Calculated properties

Q: What does HISS give for the (010) facet of Rb2HOBr (space group P2_1/m) (8.8 Å film)?
A: The computed Eg (direct) is 5.344 eV.